DFT results

Q: What does revTPSS give for ReB4 in No. 194?
A: The ΔEf is -0.2 eV/atom.

Task: estimate the BEEF-vdW result for fluorite-type PbF2.
Answer: ΔEf -2.5 eV/atom
In experiments on it, the formation enthalpy is -161.6 kcal/mol (β, 298 K).